Simulation summary

Mn3Ni24Ge4Sb in Pm-3m / r2SCAN meta-GGA / energy relative to competing phases: 33 meV atom⁻¹ / D(E_F): 0.61 per eV per atom
Zn2CuO3 in C2/c / r2SCAN meta-GGA / density: 6.06 g cm⁻³ / energy relative to competing phases: 138 meV atom⁻¹ / energy of cohesion: 3.77 eV/atom
TcMoO5 in P-62m / r2SCAN+U / E_f: -1.62 eV/atom
GaBa2Se3 in P21 / r2SCAN meta-GGA / calculated E_gap: 2.36 eV